With r²SCAN, we obtain for tetragonal BaRhPdSn₂ (No. 119) a ⟨V_Bader⟩(Ba) of 27.2 Å3, a ⟨V_Bader⟩(Rh) of 23.7 Å3, a ⟨V_Bader⟩(Pd) of 22.9 Å3 and a ⟨V_Bader⟩(Sn) of 25.7 Å3.
With r²SCAN, we obtain for orthorhombic La₂SiO₄Se (No. 57) a ⟨V_Bader⟩(La) of 18.9 Å3, a ⟨V_Bader⟩(Si) of 2.8 Å3, a ⟨V_Bader⟩(O) of 14.0 Å3 and a ⟨V_Bader⟩(Se) of 33.5 Å3.
Calculations on cubic La₄As₃ (No. 220) with r²SCAN+rVV10 yield a ⟨V_Bader⟩(La) of 24.1 Å3 and a ⟨V_Bader⟩(As) of 32.4 Å3.
With r²SCAN, we obtain for tetragonal FeCo₅ (No. 123) a ⟨V_Bader⟩(Fe) of 11.2 Å3 and a ⟨V_Bader⟩(Co) of 11.0 Å3.